DFT results

Calculations on the (111) surface of Rh13Cu3 [Amm2] with DFT-r2SCAN yield a CO adsorption energy (r2SCAN) of -2.391 eV. With the study of doping limits (r²SCAN, against HSE06's band edges), we obtain for Ba5(BO3)3Cl [C2221] a p-type doping limit above the VBM of 0.69 eV. Calculations on yttrium dissolved at low concentration in YNb15B16 [Cmm2] with DFT-r2SCAN yield a dissolution energy of the dopant of 1.39 eV, a dopant solution energy at the solubility limit of 1.65 eV, a volume change per dopant atom of 7.4 Å3 and a vacancy–solute binding energy Eb of 0.18 eV. With DFT-r2SCAN, we obtain for Ti8O [P-3m1] a theoretical density of 4.72 g/cm3, a signed distance to the hull of all other phases (positive above) of 65 meV/atom, an energy of cohesion of 5.10 eV/atom and a total DOS at the Fermi energy of 0.74 per eV per atom. With an optimally tuned hybrid (PBE-based, with a spin-orbit correction), we obtain for Sr3In2P4 [Pnnm] a calculated direct–fundamental bandgap difference (optimally tuned hybrid functional) of 0.00 eV. Calculations on TmAuAl2 [Cmcm] with DFT-r2SCAN yield a K0 of 109 GPa. Calculations on Zn8HfTi7F48 [R-3] with r²SCAN0 yield a magnetization M of 0.00 μB per atom. Calculations on Y15Ag16SbSe32(1-10) [P1] with DFT-r2SCAN (remark: perhaps lowered by a distortion) yield an E_surf of 0.53 J/m^2. With DFT-r2SCAN, we obtain for ErMnGe(210) [Pnma] (remark: on (210), N next to Er, H to Mn) an energy barrier for NH3 dissociation from the molecularly adsorbed state (r²SCAN) of 1.20 eV and a transition-state energy ETS for dissociative adsorption of NH3 (r²SCAN) of -0.007 eV. With r²SCAN, against HSE06's band edges, we obtain for Ag in an interstitial position (Ag_{i}) in delafossite CuAlO2 [R-3m] a donor level below the CBM of 0.29 eV and a depth of the defect's deepest level from the nearer band edge of 0.29 eV. With r²SCAN+rVV10, we obtain for orthorhombic MgSiN2 [Pna21] an E_form of -1.43 eV/atom. Calculations on UFeGa5 [P4/mmm] with DFT-r2SCAN yield a lowest antisite pair formation energy of 1.92 eV. With DFT-r2SCAN, we obtain for Sr3ZnO [Pm-3m] an E_form of -1.20 eV/atom. Calculations on Ti3N2 [R-3c] with DFT-r2SCAN (remark: −2.48 eV on another face) yield an OH adsorption energy (r2SCAN) of -2.91 eV. With r²SCAN with independent particles and G0W0's gap, at long wavelengths, we obtain for beta-TaON [P21/c] (gap: G0W0, wavelength: 589, thickness: 500) a static refractive index in the independent-particle approximation of 2.70 and a long-wavelength birefringence in the independent-particle approximation of 0.199. With r²SCAN, against HSE06's band edges, we obtain for Co in an interstitial position (Co_{i}) in MgBeSn2P4 [I-4] a donor level below the CBM of 0.68 eV, an acceptor energy level EA measured from the top of the valence band of 1.65 eV and a depth of the defect's deepest level from the nearer band edge of 0.68 eV. Calculations on YbVO3 [P-1] with r²SCAN+U yield a theoretical density of 8.25 g/cm3, a signed distance to the hull of all other phases (positive above) of -45 meV/atom and a total DOS at the Fermi energy of 0.62 per eV per atom. With r²SCAN+rVV10, we obtain for Na4Ge2Te5 [P-1] a K0 of 20 GPa. With DFT-r2SCAN, we obtain for Er5Pt3(0001) [P63/mcm] a work function of 2.98 eV. With DFT-r2SCAN, we obtain for W2NiP3 [C2/m] a magnetization M of 0.00 μB per atom. With DFT-r2SCAN, we obtain for the (105) surface of Fe5AlSi4 [P4/mmm] (no spin) a work function of 4.89 eV. Calculations on Mo2Ni(001) [I4/mmm] (slab: large) with DFT-r2SCAN yield a meta-GGA (r2SCAN) adsorption energy for *C of 0.52 eV, a meta-GGA (r2SCAN) adsorption energy for *O of -1.80 eV and a r²SCAN adsorption energy difference ΔE_C* − ΔE_O* of 2.32 eV. With DFT-r2SCAN, we obtain for Y12Co5Hg [Immm] an average volume per atom of 24.6 Å³/atom. Calculations on CeRh2As2(112) [P4/nmm] with DFT-r2SCAN yield a work function of 4.00 eV.